First-principles data

Ti₂Ta₄W₃ (P3̄m1, No. 164)
functional: r2SCAN meta-GGA
computed band gap including spin-orbit coupling: 0.00 eV

Sr₂Cu₄AuAs₃ (P4̄m2, No. 115)
functional: HSE06 hybrid DFT
computed band gap including spin-orbit coupling: 0.00 eV